First-principles data

1. tetragonal NaSnFBr$_2$ (space group P4/mmm, #123): PBE hole effective mass m$_h$* harmonically averaged over directions 0.084 m0
2. monoclinic Cd$_3$Bi$_2$S$_2$Cl$_8$ (space group C2/m, #12): PBE+D3 hole effective mass m$_h$* harmonically averaged over directions 1.809 m0, VRH shear modulus G 11.19 GPa, Hill-averaged Young's modulus 29.72 GPa, ν$_{VRH}$ 0.328, v$_L$ (polycrystal) 3.099 km/s
3. rhombohedral BaTiO$_3$, (0001) in-plane biaxial strain of -3%: PBE (remark: doubtful: the result may have an error that comes from the set-up or the analysis) hole effective mass m$_h$* harmonically averaged over directions 1.311 m0
4. cubic La$_2$ZnTiO$_6$ (space group Fm$\bar{3}$m, #225): PBEsol (remark: doubtful) hole effective mass m$_h$* harmonically averaged over directions 0.756 m0
5. monoclinic ordered Ge$_{0.25}$Si$_{0.75}$O$_2$ (space group C2, #5): PBE hole effective mass m$_h$* harmonically averaged over directions 2.239 m0
6. tetragonal Mg$_6$ZnS$_7$ (space group I$\bar{4}$m2, #119): LDA hole effective mass m$_h$* harmonically averaged over directions 0.904 m0
7. trigonal ordered Cd$_{0.75}$Mg$_{0.25}$Se$_{0.5}$Te$_{0.5}$ (space group P3m1, #156): PBE hole effective mass m$_h$* harmonically averaged over directions 0.255 m0
8. cubic SrSnO$_3$, at p = 7.5 GPa: PBE (remark: doubtful) hole effective mass m$_h$* harmonically averaged over directions 0.990 m0
9. tetragonal ScGaP$_2$O$_8$ (space group P$\bar{4}$, #81): PBEsol (remark: doubtful) hole effective mass m$_h$* harmonically averaged over directions 5.691 m0
10. monoclinic SnPtS$_4$ (space group P2/m, #10): PBE hole effective mass m$_h$* harmonically averaged over directions 0.458 m0
11. K2NaAsCl6 (space group Fm-3m): r²SCAN+D3(BJ) hole effective mass m$_h$* harmonically averaged over directions 2.221 m0
12. monoclinic ordered Sn$_{0.125}$Ge$_{0.875}$Se (space group Cm, #8): LDA hole effective mass m$_h$* harmonically averaged over directions 0.340 m0